First-principles data

| Formula | Space group | System | Method | Result | measured |
|---|---|---|---|---|---|
| CmCl₃ (0001) surface | P6₃/m | 10.3 Å thick film | PBEsol+U | largest spin moment on one atom 6.807 μB | - |
| Cs₂NaTiBr₆ (110) surface | Fm-3m | 15.4 Å thick film | r²SCAN | largest spin moment on one atom 0.921 μB | - |
| CeSeH | P63/mmc | - | LDA | largest spin moment on one atom 0.881 μB | - |
| CsKUBr₆ | F-43m | - | PBEsol+U+SOC | largest spin moment on one atom 1.598 μB; largest orbital moment on one atom, in size 3.617 μB | - |
| Gd₂Ti₂O₇ | Fd-3m | - | r²SCAN | largest spin moment on one atom 6.823 μB | ordered moment 1.9 μB (pyrochlore, for Gd, 0.25 K, less ordered Gd sublattice (1/4 of sites), 4-k model, neutron diffraction) |
| V2Sn3S10 | C2/m | - | HSE06+D3(BJ) | largest spin moment on one atom 1.202 μB | - |
| Ba2UMnO6 | Fm-3m | - | TM | largest spin moment on one atom 4.068 μB | - |
| CsCaMnCl6 | C2 | (100) surface, 10.4 Å film | LDA | largest spin moment on one atom 3.715 μB | - |